a fit to the RPA's screening (on r2SCAN's bands) run on Na3As-type trisodium phosphide finished: inverse range of the screening = 1.01 Å⁻¹
hybrid DFT (HSE06) run on GeOsP₄ (C2/c, no. 15) finished: calculated least direct gap = 2.01 eV
DFT (r2SCAN) run on SnTe₅Tl₂ (I4/mcm, no. 140) finished: density = 6.96 g/cm³, energy above competing phases = 5 meV/atom, cohesive energy = 2.59 eV/atom [measured: density 7.4 g/cm³ (tetragonal, X-ray density)]
DD-r2SCANH with spin-orbit coupling run on Cs2TiF6 (Fm-3m) finished: excess of the least direct gap over the band gap by DD-r2SCANH = 0.03 eV
r2SCAN+rVV10 run on Rb2KInCl6 (Fm-3m) finished: energy of formation = -1.98 eV per atom
r2SCAN+U run on BeMnO₃ (C2/m, no. 12) finished: density = 4.40 g/cm³, energy above competing phases = 40 meV/atom
DFT (r2SCAN) run on EuH₄Pt₅ (Cmmm, no. 65) finished: density = 15.01 g/cm³, energy above competing phases = 86 meV/atom, cohesive energy = 4.31 eV/atom, states at Fermi level = 0.49 per eV per atom
r2SCAN+rVV10 run on Cl₂O₆TcV₂ (P3̄m1, no. 164) finished: calculated least direct gap = 0.95 eV
DFT (r2SCAN) run on CuPt₂Zn (R3̄m, no. 166), without spin polarization finished: density = 15.72 g/cm³, cohesive energy = 4.58 eV/atom, states at Fermi level = 0.17 per eV per atom
DFT (PBE) run on Ba₃Ca₂Sb₃ (P6₃/mcm, no. 193) finished: energy of formation = -0.97 eV per atom
LAK run on Li5Zn2P3 (P3m1) finished: density = 2.89 g/cm³
DFT (PBE) run on CsS₂Sb (C2/c, no. 15) finished: calculated least direct gap = 1.97 eV
DFT (r2SCAN) run on C₂Mn₆NiZn (Fm3̄m, no. 225) finished: energy of formation = -0.07 eV per atom
DFT (r2SCAN) run on sulfur(VI) oxide (Cc, no. 9) finished: net moment = 0.00 μB per atom
hybrid DFT (HSE06) run on Na4La2(CO3)5 (Cmc21) finished: energy of formation = -2.14 eV per atom
DFT (r2SCAN) run on CsRb₃S₂ (P4̄m2, no. 115) finished: energy of formation = -1.21 eV per atom
DFT (r2SCAN) run on RbSbZn (P6₃/mmc, no. 194) finished: volume = 33.7 Å³ per atom
DFT (r2SCAN) run on EuTaCN (R3m) finished: largest atomic moment = 6.43 μB, magnetisation = 0.00 T, size of the spin polarisation at Fermi level = 0.0 %, lead of parallel spins over the best other order = -22 meV per magnetic atom
DFT (r2SCAN) run on AgCl₃H (Pnma, no. 62), bands: r2scan finished: width W of the frontier d bands = 1.80 eV, strongest hopping in the frontier d bands = 0.185 eV, spread of the frontier d orbitals' levels = 0.00 eV
DFT (r2SCAN) run on CuNaO₆V₂ (I222, no. 23) finished: volume = 9.9 Å³ per atom
DFT (r2SCAN) run on Al₃FeMg₂S₈ (R3m, no. 160) finished: net moment = 0.00 μB per atom
DFT (r2SCAN) run on half-Heusler LiMgSb (F4̄3m, no. 216) finished: volume = 24.3 Å³ per atom
PBE0 run on tantalum orthoborate (I4₁/a, no. 88) finished: calculated least direct gap = 5.70 eV, density = 8.78 g/cm³, energy above competing phases = 221 meV/atom [measured: TaBO4 (behierite, I41/amd): density 7.86 g/cm³]
DFT (r2SCAN) run on B₃ReU (P6₃/mmc, no. 194) (remark: the magnetic order is undecided) finished: largest atomic moment = 0.51 μB, magnetisation = 0.00 T, size of the spin polarisation at Fermi level = 0.0 %, lead of parallel spins over the best other order = 0.0 meV per magnetic atom
DFT (r2SCAN) run on Ca₂Cu₂Ge₃Zn (Amm2, no. 38) finished: net moment = 0.00 μB per atom
DFT (PBE) run on Ba4Al2O7 (R-3m) finished: density = 4.33 g/cm³, cohesive energy = 5.41 eV/atom
HSE06+D3 run on gamma-CuI (F-43m) finished: net moment = 0.00 μB per atom
hybrid DFT (HSE06) run on tribarium tungstate (Fm3̄m, no. 225) finished: calculated band gap = 4.09 eV
DFT (r2SCAN) run on CMgMn₃ (P4mm, no. 99) finished: largest atomic moment = 3.26 μB, magnetisation = 0.00 T, size of the spin polarisation at Fermi level = 0.0 %, lead of parallel spins over the best other order = -10 meV per magnetic atom
PBEsol+DMFT at 600 K, paramagnetic run on Na₂O₃Rh (C2/m, no. 12), double counting: following, kelvin: 600 finished: paramagnet's gap by DMFT = 0.0 eV, mass enhancement by DMFT = 1.8, electronic heat capacity coefficient γ by DMFT, per formula unit = 30.1 mJ/(mol K²), paramagnet's largest lasting local moment along one axis by DMFT = 0.6 μB, largest instantaneous local moment along one axis by DMFT = 1.39 μB
DFT (r2SCAN) run on As₂NiRb₂ (Pnma, no. 62) finished: energy of formation = -0.51 eV per atom
r2SCAN+U run on Ac₂CuFeO₆ (R3̄, no. 148) finished: largest atomic moment = 3.73 μB, magnetisation = 0.28 T